First-principles data

r2SCAN+rVV10 run on hydroxyl-covered m-HfO2(-111) with terminal OH at 2.3/nm², bridging OH at 2.3/nm² and H2O at 2.3/nm², Ta atom (in C8H24N4Ta; bonded to 4 N, and to 2 O of the surface) of the adsorbed product of the step O-H* + Ta(NMe2)5 → O-Ta(NMe2)4* + HNMe2, adsorbed at a surface density of 0.76 × 10¹⁴ per cm² (remark: the product may have lower forms) finished: minimum bond distance r_min(Ta–N) = 2.02 Å, length of the longest tantalum–nitrogen bond = 2.30 Å, smallest r(Ta–O) to a substrate atom = 1.90 Å, maximum bond length r_max(Ta–O_surf) = 2.17 Å, z − z(top heavy atom of the adsorbate-free surface) = 0.8 Å
HSE06 on r2SCAN geometries run on amorphous In-Ga-Zn oxide (In:Ga:Zn = 1:4:1), Zn atom (bonded to 4 O; 2.42 Å from the defect) at an O vacancy holding two H (charge 0; as two H on metals; the missing O was bonded to 2 Ga and 1 Zn; nearest metals Ga at 1.8 Å, Ga at 2.4 Å, Zn at 2.6 Å, Ga at 3.0 Å and Ga at 3.6 Å) (remark: such values missed their lab check; a learned potential made the glass; includes a lasting rearrangement of the glass) finished: ⁶⁷Zn quadrupole coupling C_Q (eQV_zz/h) = 29.2 MHz
B3LYP-D4/C-PCM run on third transition state (TS3) in the mechanism by which HF breaks the Mo–O bond of MoO2(OH)-OMoO2OH (a cluster representing MoO3) in water, 6 further explicit waters, etchant at 1 mol/L, a path on which the metal first binds the new group; at this point: Mo-O breaks finished: Mo–O distance to the leaving group = 2.792 Å, magnitude of the imaginary frequency ν‡ = 41 cm^-1
r2SCAN+rVV10 run on HfF4(-111) slab, ligand transfer F* + AlCl(CH3)2 → Cl* + AlF(CH3)2, which hands Cl to a top Hf atom (originally bonded to 6 F), A = 1.78 nm² per surface cell (remark: this method missed its lab check on barriers; a higher saddle may lie on the way; a lower path may exist; a more strongly bound state lies off this path) finished: overall activation energy with desorption included, taken as the largest climb from any state to a later one = 1.74 eV
r2SCAN ΔSCF on r2SCAN+rVV10 geometries run on chlorinated α-phase Al2O3(0001) bearing 5.1 terminal chlorine (Cl) and 5.1 bridging OH groups per nm², C atom (in C4H12NSi; bonded to 3 H and C; one of 2 alike) of the adsorbed product of the step O-H* + SiH2(NEt2)2 → O-SiH2(NEt2)* + HNEt2, adsorbed at a surface density of 0.73 × 10¹⁴ per cm² (remark: not checked against measurements; the product may have lower forms) finished: core-level C 1s binding-energy shift relative to C bonded to 3 H and C in gaseous SiH2(NEt2)2 = 0.40 eV, initial-state part of the C 1s shift (relative to C bonded to 3 H and C in gaseous SiH2(NEt2)2) = 1.20 eV, final-state (screening) part of the C 1s shift (relative to C bonded to 3 H and C in gaseous SiH2(NEt2)2) = -0.80 eV
DFT-PBEsol run on cubic ZnTe, Ge_{Te}, charge state -2 finished: isotropic on-site force constant of Ge = 10.9 eV/Å²
G0W0@ωB97X-D3(BJ)//ωB97X-D3(BJ) run on gaseous Co(NH2)(iPr-amd), name: amido(N,N'-diisopropylacetamidinato)cobalt (remark: not checked against measurements) finished: E_B of occupied level 7 (numbered from the HOMO, degenerate levels grouped) = 10.0 eV, E_B of occupied level 8 (numbered from the HOMO, degenerate levels grouped) = 10.2 eV, E_B of occupied level 9 (numbered from the HOMO, degenerate levels grouped) = 10.7 eV, E_B of occupied level 10 (numbered from the HOMO, degenerate levels grouped) = 11.0 eV, E_B of occupied level 11 (numbered from the HOMO, degenerate levels grouped) = 11.2 eV, E_B of occupied level 12 (numbered from the HOMO, degenerate levels grouped) = 11.6 eV
rev-vdW-DF2 run on (101) surface of α-cristobalite SiO2 with 4.9 Q³ silanols/nm², band of the antisymmetric Si-Cl stretch of Cl bonded to Si (3 modes per cell) at the reacting site after the step O-SiMe3* + Si2Cl6 → O-Si(SiCl3)Cl2* + SiMe3Cl (earlier: SiMe3(NMe2) binds at O-H and loses NMe2 as HNMe2; SiCl3 = trichlorosilyl), A_cell = 1.6 nm² (remark: such values missed their lab check in r2SCAN+rVV10; the product may have lower forms) finished: intensity-weighted mean harmonic frequency = 574 cm^-1
PBE0-D3(BJ)/SMD//B3LYP-D4 run on the aqueous cleavage of the Si-O bond of Si(OH)2-O in the ring Si(OH)2O(SiH2O)3 (a cluster model of SiO2) by HF2⁻ with NH4⁺, 3 further explicit waters, etchant at 1 mol/L, its parts already together, an alternative to the lowest path found, associative path (remark: this method missed its lab check) finished: ΔG‡ at 25 °C (maximum rise in G from the reactants or any prior minimum) = 51.9 kJ mol⁻¹
CCSD(T)//ωB97X-D3(BJ) run on the gas-phase dissociative electron attachment e⁻ + SnCl3(NSi2H6) → SnCl2(NSi2H6)⁻ + Cl (remark: not checked against measurements) finished: E_th (thermochemical, 0 K) = -0.29 eV
RPBE//r2SCAN+rVV10 run on bulk CaF2 (Fm-3m), etch reaction CaF2(s) + 2 H(Me2amd)(g) → Ca(Me2amd)2(g) + 2 HF(g) (Me2amd = N,N'-dimethylacetamidinate) (remark: only r2SCAN+rVV10 has a lab check's verdict) finished: energy of the overall reaction per atom removed = 4.10 eV
LC-ωPBE-D3(BJ)/SMD//B3LYP-D4 run on aqueous cleavage of the Si-O bond of SiF-O at a corner of the prism Si6O9, on the edge between its two triangles, whose other corners bear H (a cluster model of SiO2) by acid hydrolysis with H3O⁺, microsolvated by 3 extra waters, 1 mol/L etchant, associative route, not the most favorable path found (remark: this method missed its lab check; probably too high, as the hydronium must stay beside the bond) finished: ΔG‡ at 25 °C (maximum rise in G from the reactants or any prior minimum) = 108.6 kJ mol⁻¹
r2SCAN on HSE06 geometries run on monoclinic ZrO2 (P21/c), Ti_{Zr}–F_{i}, charge -2, spin 1/2, about C1 symmetry, nucleus: O with 3 Zr at 2.13 to 2.20 Å and 1 Ti at 2.30 Å, 2.3 Å from the atom with the most spin finished: ¹⁷O nuclear quadrupole coupling e²Qq/h = 0.55 MHz, site spin magnetisation (Voronoi-cell integration) = 0.012 electrons
r2SCAN on r2SCAN+rVV10 geometries run on AlN(10-10) with 1 ML of OH on Al and 1 ML of H on N (1 ML = one per top-layer atom of that element), In atom (bonded to 3 C, and to O of the surface) of intact adsorbed InMe3, adsorbed at a surface density of 1.08 × 10¹⁴ per cm² (remark: the surface is metastable, as it has a lower form) finished: ground-state Bader charge of In = 1.28 e, In Bader charge (core-hole state, incl. hole charge) = 1.65 e, gain in QTAIM electron population of the adsorbate due to the core hole (exaggerates the charge transfer) = 0.11
DFT-r2SCAN run on low-density a-InGaZnO4 (ρ = 5.24 g/cm³), In atom (with a share of the trapped electrons; neighbours O at 2.12, 2.12, 2.16 and 2.50 Å; nearest metal Zn at 2.69 Å; 1.7 Å from the defect) at an O vacancy with one H 2.5 Å away (charge -1; as H on metal; the missing O was bonded to 2 In and 2 Zn; the metals nearest to the vacant site are In at 1.7 Å, Zn at 1.8 Å, In at 2.1 Å, Zn at 2.3 Å and Ga at 3.4 Å) (remark: not checked against measurements; a learned potential made the glass; it may ionize in a larger cell; metals trap two of the electrons, and in HSE06 such forms are almost never as stable as charge +1; without the cell's charged background, about 0.2 eV higher per unit of positive charge; with the core hole its sign may differ) finished: In 1s XPS binding energy shift (initial-state approximation) referenced to the mean of all In sites in the defect-free film = -0.23 eV, initial-state In 1s core-level shift (CLS) from the same atom's binding energy in the pristine structure = 0.13 eV
DFT-HSE06 run on a-SiO2/a-InGaZnO4 stack, added C atom (bonded to 2 O at 1.25 to 1.27 Å and 1 In at 2.23 Å; 4.1 Å into the amorphous InGaZnO4 from the interface) at C on O's site with added H (charge +5; 5.2 Å into the amorphous InGaZnO4 from the interface) in a stack (remark: one small model of the interface; includes a wider rearrangement of the stack; an unsure alignment; atoms move off their sites) finished: carbon partial atomic charge (IAO scheme, ground state) = 0.36 e
DFT-r2SCAN run on RuAl (Pm-3m), Be migration by the vacancy mechanism, on Ru's site, paired with a vacancy of Ru (remark: this method missed its lab check; an upper bound) finished: activation energy for diffusion with a frozen-in vacancy concentration = 2.10 eV
RPBE//rev-vdW-DF2 run on the reaction CHNH* → CNH* + H* on Al/Cu-terminated θ-CuAl2(101) finished: activation barrier relative to the adsorbed reactant = 1.73 eV
optB88-vdW//rev-vdW-DF2 run on the reaction iPr-dad* → CH3CH(CH3)NCHCH* + CH3CH(CH3)N* on Ni/Si-terminated NiSi(010) (axes b < a < c), iPr-dad: 1,4-diisopropyl-1,4-diazabutadiene (remark: not checked against measurements) finished: ΔE_rxn (species adsorbed separately) = -0.99 eV
PBEsol ΔSCF on r2SCAN+rVV10 geometries run on adsorbate-free β-Si3N4(0001), surface Si atom (bonded to 3 N, and to F of the adsorbate; 0.2 Å below the adsorbate-free surface's top heavy atom; one of 2 alike) beside reacted XeF2 (split into Xe (on Si) and 2 × F (on Si)), adsorbed at a surface density of 0.67 × 10¹⁴ per cm² (remark: its lab check passed, but had no case like this; the surface is metastable, as it has a lower form; other products may be lower; functionals disagree widely) finished: Si 2p3/2 core ionization energy (relative to the vacuum level of the surface with no adsorbate, calibrated using one experimental peak) = 106.63 eV, ΔE_B(Si 2p3/2) relative to the substrate line = -0.10 eV
DD-r2SCAN run on ordered Hf0.5Zr0.5O2 (Pc), C_{O}, on the O sublattice with 2 Hf and 2 Zr neighbours, average bond length 2.19 Å, total magnetization 1 μB for q = +3 and 0 μB for q = +2 (remark: it has rearranged away from the named sites; such barriers missed their lab check, and real ones can be far lower) finished: E_b,n (classical, CC diagram, q = +3 before capture) = 0.99 eV, E_b (Marcus), electron capture, q = +3 = 0.70 eV
ωB97X-D3(BJ) run on intermediate of the gas-phase ligand exchange Ni(acac)2 + Al(CH3)2Cl → Ni(acac)Cl + Al(acac)(CH3)2, triplet, with both the old and the new bonds; acac: acetylacetonate (remark: a ground state's spin is unsure) finished: S − S(separated reactants) at 298 K and 1 bar = -195.1 J/(mol K)
r2SCAN + defect scattering theory run on PdAl (P213), interstitial O next to a vacancy of Al (remark: not checked against measurements; only metastable, as the same atoms are lower as a pair) finished: specific residual resistivity (dilute limit) = 67.3 μΩ cm per at.%
BEEF-vdW on rev-vdW-DF2 geometries run on clean aluminum (111) surface, ordered monolayer of the thiol C18H38S (R-SH → RS* + ½ H2, R = octadecyl), 4.15 molecules/nm², 2 per cell (remark: this kind of calculation missed its lab check; such changes were mostly too negative; a thicker slab binds a little more weakly) finished: work function shift relative to the uncoated surface = -0.88 eV
DFT-HSE06 run on alpha-GaN, Be_{Ga}–V_{Ga}, charge -2, spin 1, about C1 symmetry, nucleus: Ga with 4 N at 1.92 to 1.95 Å, 3.94 Å from the atom with the most spin finished: ⁶⁹Ga quadrupole coupling constant = -10.3 MHz, asymmetry parameter of the electric-field-gradient (EFG) tensor = 0.79, site spin magnetisation (Voronoi-cell integration) = -0.002 electrons, net s-electron spin within the atom's projector augmented-wave sphere = -0.006 electrons, p contribution to the site's PAW-sphere spin magnetisation = -0.011 electrons, d contribution to the site's PAW-sphere spin magnetisation = 0.010 electrons
LAK ΔSCF on r2SCAN geometries run on a-In-Zn-O (cation ratio In:Zn = 1:5), Zn atom (neighbours O at 1.85, 1.88 and 1.89 Å; nearest metal Zn at 2.88 Å; 2.35 Å from the defect) at an O vacancy (charge +2; the missing O was bonded to 1 In and 2 Zn; nearest metals In at 2.1 Å, Zn at 2.3 Å, Zn at 2.4 Å, Zn at 3.1 Å and Zn at 3.1 Å) (remark: not checked against measurements; a learned potential made the glass; without the cell's charged background, about 0.2 eV higher per unit of positive charge) finished: Zn 2p BE shift vs. mean Zn BE of the defect-free film = 0.43 eV
DFT-r2SCAN run on clean Si(100)-p(2×2) asymmetric-dimer surface after addition of 13.5 F/nm², one impact of a neutral 5 eV Cl atom, θ = 0°, impact point 0.1 Å from the uppermost Si atom, impact parameters 1.30 Å and 1.50 Å to two F atoms at +0.8 Å and +0.6 Å relative to the top, T_s = 0 K (remark: not checked against measurements; one trajectory, not a mean) finished: residual energy change of the relaxed slab with the Cl and everything it emitted, at rest, versus the pristine slab and the isolated projectile = -2.24 eV
PBE0-D3(BJ)/SMD//B3LYP-D4 with 12 explicit outer waters run on aqueous half-reaction [WO2F(OH)2(H2O)]⁻ + H⁺ + e⁻ ⇌ [WOF(OH)3]⁻ + H2O (remark: the method's mean absolute error on like measurements is 0.19 V) finished: standard redox potential (vs. SHE) = -0.57 V
ωB97M-V/SMD//B3LYP-D4 run on wet-etch step in which aqueous F⁻ breaks the In-O bond of the In2O3 cluster model InCl2(H2O)-OIn(OH)2(H2O), 1 M etchant, 3 more waters treated explicitly, bond from the metal to the incoming group forms first (remark: this method missed its lab check; the metal has fewer neighbors than in many solids, so may react far more easily than its film; the metal may hold too few waters; ωB97M-V's barriers on metals are below measured ones; forms with a further bridge, which can be much lower, were left out) finished: ΔG‡ at 25 °C (maximum rise in G from the reactants or any prior minimum) = 41.6 kJ mol⁻¹, log10 of the reaction rate per bond in 1/s from the Eyring equation at 25 °C with 1 M etchant = 5.5
rev-vdW-DF2 run on atomic N adsorbate on the RhAl (110) facet terminated by both Al and Rh, N areal density 1.3 nm⁻², minimum-energy site finished: frozen-host frequency of the lowest-lying of the three vibrational modes of the nitrogen atom = 236 cm^-1, median of the three nitrogen vibration frequencies in the rigid-lattice approximation = 315 cm^-1, vibrational wavenumber of N in the frozen host (highest of its three modes) = 751 cm^-1
RPBE on r2SCAN+rVV10 geometries run on a shorted capacitor of polar (Pca21) Hf0.5Zr0.5O2 (001) between O-ended IrO2(100) electrodes, 8 cation planes thick, ordered alloy, rutile IrO2 strained to fit the film, abrupt single-domain model, polarization counted from cubic fluorite, with 1/2 O removed and 1/2 F added for each outermost cation at its top interface, polarized away from the top interface (remark: not checked against measurements) finished: out-of-plane E-field in the film (negative if depolarizing) = -6.4 MV/cm
PBE0-D3(BJ)//ωB97X-D3(BJ) run on reaction intermediate of PtF6 + BCl3 → PtClF5 + BCl2F (ligand exchange, gas phase), triplet, whose only reacting bonds are the old Pt-F and the new B-F (remark: not checked against measurements; strong spin-orbit coupling is left out) finished: ΔH(298 K) relative to separated reactants = -63.6 kJ mol⁻¹